Computed values

Mn2O3 in R-3, -3% biaxial strain in the (0001) plane, other dimensions held
functional: r²SCAN
nearest-neighbor distance averaged over all atoms: 1.918 Å
distance from manganese to the closest atom in its first coordination shell: 1.875 Å
largest Mn–ligand distance in the first coordination shell: 2.661 Å

rock-salt CaO in Fm-3m, -3.6% biaxial strain in the (110) plane
functional: HSE
ρ: 3.549 g/cm³
nearest-neighbor distance averaged over all atoms: 2.313 Å
distance from oxygen to the closest atom in its first coordination shell: 2.313 Å
largest O–ligand distance in the first coordination shell: 2.384 Å
relative change in the (110) interplanar spacing: 2.238 %
expt.: unstrained CaO (lime, cubic, Fm-3m): density = 3.4 g/cm³